Computed values

Al2O3 on As-terminated In0.5Ga0.5As(001), Al atom (bonded to 5 O at 1.78 to 1.98 Å; bonded to the added O; 1.6 Å into the amorphous Al2O3 from the interface) at an As dangling bond (backed by one Al, one Ga and one In) with added OH (charge 0; 0.6 Å into the In0.5Ga0.5As from the interface) in a stack
functional: r²SCAN ΔSCF on HSE06 geometries
remark: atoms' shifts narrowly missed their lab check; one small model of the interface; the alloy is an ordered stand-in; the frozen core made Al's shifts 12% off in test molecules
ΔBE(Al 2p) vs. the interior mean of defect-free amorphous Al₂O₃: 0.08 eV

F-covered Ag(111) at a coverage of 3.5 F atoms/nm², starting from the clean surface, reaction 1/2 F2(g) → F(surface), surface unit cell of 0.86 nm²
functional: RPBE//r²SCAN+rVV10
remark: r2SCAN+rVV10 missed its lab check
average ΔE of reaction over the coverage range from zero to the present coverage: -2.22 eV
mean energy change of the reaction on going from 1.2 nm⁻² to this coverage: -2.22 eV

bare monoclinic ZrO₂(-111), reaction Zr(NMe2)4 → Zr(NMe2)3* + NMe2* (dissociative adsorption), 1.33 nm² surface cell
functional: rev-vdW-DF2//r²SCAN+rVV10
remark: not checked against measurements; other bonds change too
E(product) − E(separated reactants): -2.51 eV

diamond cubic Si (Fd-3m), Al on Si's site next to Au on Si's site, in its lowest form at each charge
functional: DD-r²SCAN
ΔV_rel (q = -1, E_F = E_V): 6.8 Å3
relaxation volume ΔV_rel of the -1 charge state, Fermi energy at the conduction band edge: 9.6 Å3
biaxial strain coefficient of the defect formation energy ((001) plane, tensile positive), lowest value over all orientations, charge state -1, Fermi energy at the valence-band edge: -97 meV/%
maximum dE_f/dε over defect orientations for biaxial tensile strain in the (001) plane, q = -1, E_F at the VBM: -31 meV/%
lowest slope of formation energy vs. tensile strain among defect orientations, uniaxial stress along [110], charge -1, Fermi level at the valence band maximum: -124 meV/%
max ∂E_form/∂ε for [110] uniaxial stress, tension positive, maximum taken over orientations, charge state q = -1, ε_F = VBM: 33 meV/%

amorphous In-Ga-Zn oxide (In:Ga:Zn = 1:3:2), O atom (bonded to 1 In, 2 Ga and 1 Zn; 3.54 Å from the defect) at interstitial H (charge +1; as a hydroxyl; nearest metals Ga at 2.4 Å, Ga at 2.5 Å, Ga at 2.5 Å, Zn at 2.6 Å and In at 3.1 Å)
functional: r2SCAN
remark: such values missed their lab check; a learned potential made the glass
NQCC C_Q for ¹⁷O: 1.67 MHz
electric-field-gradient (EFG) asymmetry η: 0.81

cubic Sc₂O₃ (Ia-3), Al substitutional on Sc, at the Sc site with 6 O neighbors (average distance 2.12 Å), spin moment 1 μB in the +1 charge state and 0 μB in the 0 charge state, with the 0 charge state in a metastable structure
functional: r²SCAN + one-dimensional multiphonon theory with HSE06 coupling
remark: from an extrapolated curve; such values missed their lab check badly, and real capture can be far faster
direct multiphonon hole capture cross-section at 300 K, charge state 0: 3.9e-17 cm²

a rearranged form of hydroxylated tetragonal SrTiO3(001), SrO-ended, with OH that bridge two Sr and lattice OH, after replacing 0.8 OH per nm² by F, 1.21 nm² cell
functional: HSE06//r²SCAN+rVV10
E_VBM − E_vac for the upper half of the slab: -5.94 eV
lowest empty level of the top half of the slab, measured from vacuum: -2.24 eV

amorphous In-Ga-Zn oxide (In:Ga:Zn = 1:3:6), O atom (bonded to 3 Ga at 1.85 to 1.88 Å), defect-free, quenched sample 8
functional: LAK on r²SCAN geometries
remark: such values missed their lab check; a learned potential made the glass
NQCC C_Q for ¹⁷O: 5.43 MHz

GaN, complex formed by a B substitutional on Ga and a Cd substitutional on Ga, charge -1, atom: N with 1 B at 1.57 Å, 2 Ga at 1.95 to 1.96 Å and 1 Cd at 2.21 Å, 1.6 Å from the defect
functional: r²SCAN ΔSCF
remark: such values missed their lab check
binding-energy shift of the N 1s photoemission peak from its position in the defect-free material: -0.76 eV
initial-state N 1s binding-energy shift with respect to the pristine crystal: -0.76 eV
final-state contribution to the N 1s core-level shift relative to the perfect crystal: 0.00 eV

amorphous In-Ga-Zn oxide (In:Ga:Zn = 2:1:1), O atom (neighbours Zn at 1.90 Å (which has 4 O), Zn at 1.96 Å (4 O), Zn at 1.97 Å (3 O), In at 2.19 Å (6 O); H at 2.14 Å; 2.02 Å from the defect) at an O vacancy with one H 3.1 Å away (charge -1; as H on metal; the missing O was bonded to 1 Ga and 2 Zn; the metals nearest to the vacant site are Zn at 1.6 Å, Ga at 1.6 Å, Zn at 2.2 Å, Zn at 2.6 Å and In at 3.3 Å)
functional: HSE06 ΔSCF on r²SCAN geometries
remark: not checked against measurements; a learned potential made the glass; the structure isn't a minimum in HSE06; it may ionize in a larger cell; metals trap two of the electrons, and in HSE06 such forms are almost never as stable as charge +1; without the cell's charged background, about 0.2 eV higher per unit of positive charge
oxygen 1s core-level binding energy minus its mean value in the film without defects: -0.57 eV

C on O's site with added F near the interface of amorphous SiO₂ on amorphous InGaZnO₄ (model 2), at a depth of 3.7 Å in amorphous InGaZnO₄ from interface 1
functional: HSE06
remark: one site in one model
total spin moment in charge state +3: 0.00 μ_B

the reaction BH3* → BH2* + H* on Ru(0001) precovered with 1.3 hfac per nm², 1.59 nm² cell, hfac: hexafluoroacetylacetonate
functional: rev-vdW-DF2
remark: this method missed its lab check on clean surfaces' barriers; any barrier to entering the layer is left out
E_a,app (from the gas-phase reactant): -2.75 eV

amorphous Ga-Zn oxide (Ga:Zn = 1:2), O atom (bonded to 2 Ga and 1 Zn; 3.40 Å from the defect) at interstitial H (charge -1; as a hydroxyl; nearest metals Ga at 2.3 Å, Zn at 2.4 Å, Zn at 2.6 Å, Zn at 2.7 Å and Zn at 3.0 Å)
functional: HSE06 on r²SCAN geometries
remark: such values missed their lab check; a learned potential made the glass; metals trap two of the electrons, and in HSE06 such forms are almost never as stable as charge +1; includes a lasting rearrangement of the glass
NQCC C_Q for ¹⁷O: -4.39 MHz

adsorbed RuH(PF₃)₄ on Al/Ru-terminated RuAl(110)
functional: r²SCAN+rVV10//rev-vdW-DF2
remark: the same calculation in rev-vdW-DF2 missed its lab check; the slab's lower magnetic state isn't used
reaction energy to form it from solid ruthenium and gaseous HF, PH₃ and H₂: -12.01 eV

Ni3Al (Pm-3m), P migration by the interstitial mechanism, on the way P takes a site of Ni and pushes that atom out, under 1 bar each of PH3 and H2, as if the solution stayed dilute and no compound formed
functional: RPBE + harmonic transition-state theory on rescaled r²SCAN geometries and vibrations
remark: not checked against measurements; run without spin, though r2SCAN would give the crystal moments; beyond the dilute limit, so only a formal value
log10 permeability in atoms/(m·s) at 800 °C: 14.2

Al(CH₃)₂Cl·CH₃CH(CH₃)OH adduct preceding gas-phase protolysis to Al(CH₃CH(CH₃)O)(CH₃)Cl and CH₄, singlet state
functional: PW6B95-D3(BJ)//ωB97X-D3(BJ)
remark: not checked against measurements
H_rel (298 K, separated reactants as zero): -101.2 kJ/mol

clean Al(111), band of the antisymmetric Si-C stretch of CH3 bonded to Si (mixed with the rock of CH3 bonded to Si; 2 modes per cell) at the reacting site before the step SiMe3* → SiMe2* + Me* (earlier: SiMe3(NMe2) dissociates at its bond to NMe2), 1.1 nm² supercell
functional: r²SCAN+rVV10
remark: such values missed their lab check in r2SCAN+rVV10
harmonic wavenumber of the lowest mode in the band: 675 cm-1
highest harmonic normal-mode frequency within the band: 680 cm-1

the aqueous cleavage of the Si-H bond of SiH2(GeH3)-H (a cluster model of SiGe) by HF with H3O⁺, 3 further explicit waters, etchant at 1 mol/L, its parts already together, direct path with no adduct
functional: PBE0-D3(BJ)/SMD//B3LYP-D4
remark: this method missed its lab check
Gibbs energy of activation at 25 °C taken as the largest increase from the reactants or any preceding minimum: 94.3 kJ/mol
decadic logarithm of the Eyring–Polanyi rate per bond in s⁻¹ at 25 °C with the pre-formed etchant complex at 1 mol dm⁻³: -3.7

the reaction MoHCp(CO)3* → MoCp(CO)3* + H* on Mo(110) precovered with 1.7 (Cp) per nm², 1.75 nm² cell
functional: rev-vdW-DF2
remark: this method missed its lab check on clean surfaces' barriers; an adsorbed state may be short-lived; it may split as it lands
activation barrier relative to the adsorbed reactant: 0.00 eV

alpha-CaF₂, complex formed by an O substitutional on F and an Y substitutional on Ca, charge +1, Cs symmetry, local vibrational mode: the only one
functional: RPBE at r²SCAN's lattice
remark: may lie within the host's longitudinal optical band
harm. freq.: 457 cm-1

HfZrO4 (Pc), vacancy of Hf, net spin 0 μB at charge -2 and 1 μB at charge -3, in a metastable form at charge -3
functional: DD-r²SCAN
remark: one charge is never the lowest (negative U)
transition level ε(2-/3-) measured from the VBM: 2.27 eV
transition level ε(2-/3-) measured down from the CBM: 4.06 eV

α-Al2O3 (R-3c), Ga on Al's site next to Mg on Al's site, charge 0, spin 1/2, about C1 symmetry, nucleus: Ga with 5 O at 1.84 to 2.08 Å, part of the defect, 2.33 Å from the atom with the most spin
functional: r²SCAN on HSE06 geometries
e²qQ/h for ⁶⁹Ga: 24.7 MHz
net spin within the atom's Voronoi cell: -0.001 electrons

C_S in free-standing monolayer 2H-MoS₂ under 2% biaxial compressive strain
functional: HSE06
remark: such sites, shapes and spins missed their lab check
spin magnetic moment per supercell, charge state 0: 0.0 μ_B
nearest-neighbour C–Mo distance in charge state 0: 1.99 angstrom
atomic charge of C by Bader partitioning, total charge 0: -0.85 e
spin magnetic moment per supercell, charge state -1: 1 μ_B
nearest-neighbour C–Mo distance in charge state -1: 2.02 angstrom
atomic charge of C by Bader partitioning, total charge -1: -0.91 e

*CH₃OH → *CH₃O + *H on CH₂CHCH₂*-precovered Ir(211), 1.8 CH₂CHCH₂* nm⁻², 1.09 nm² surface supercell
functional: harmonic transition-state theory on r²SCAN+rVV10//rev-vdW-DF2
remark: the same calculation in rev-vdW-DF2 missed its lab check on clean surfaces' barriers
log10 of the forward rate coefficient in s⁻¹ at 200 °C: 9.2
log10 of the forward rate coefficient in s⁻¹ at 300 °C: 9.8
log10 of the forward rate coefficient in s⁻¹ at 400 °C: 10.2
log10 of the reverse rate constant in s⁻¹ at 300 °C, per site at unit coverages: 1.6